With r2SCAN, we obtain for In3Ga2BSb6 in P3m1, No. 156 (-2% biaxial strain in the (11-20) plane) a strain perpendicular to the (11-20) plane of 1.571 %.
Calculations on Cu3Sn in P63/mmc (+2.4% biaxial strain in the (11-20) plane) with r2SCAN yield a strain perpendicular to the (11-20) plane of -2.885 %.
Calculations on Na4LiI5 in R-3m, No. 166 (-2% biaxial strain in the (11-20) plane) with HSE06 yield a strain perpendicular to the (11-20) plane of 1.809 %.
Calculations on PdAu in R-3m, No. 166 (-1.5% biaxial strain in the (11-20) plane) with r2SCAN yield a strain perpendicular to the (11-20) plane of 1.946 %.
Calculations on Ti2GaC MAX phase in P6_3/mmc, No. 194 (-3% biaxial strain in the (11-20) plane) with r2SCAN yield a strain perpendicular to the (11-20) plane of 1.540 %.
With HSE06, we obtain for hexagonal ZnTe in P6_3mc, No. 186 (-1.5% biaxial strain in the (11-20) plane) a strain perpendicular to the (11-20) plane of 1.175 %.
With r2SCAN, we obtain for MgCoNi3O8 in R-3m, No. 166 (+3% biaxial strain in the (11-20) plane) a strain perpendicular to the (11-20) plane of -1.300 %.
With r2SCAN, we obtain for MgHCl in P6_3/mmc, No. 194 (+1.5% biaxial strain in the (11-20) plane) a strain perpendicular to the (11-20) plane of -1.720 %.